Simulation summary

crystal; symmetry; case; method; n-type power factor anisotropy at 300 K (AMSET, best-axis peak over worst-axis value at the same doping); maximum n-type thermoelectric figure of merit at 300 K for an assumed κL; conduction-band deformation potential [eV]; electronic contribution to the dielectric constant as entered in AMSET; static dielectric constant used in AMSET; effective POP energy [meV]
delafossite silver aluminum oxide; R-3m, rhombohedral; temperature: 300, carriers: electrons, doping: 19; r2SCAN; 3.6; 0.13; 7.3; 5.3; 10.0; 58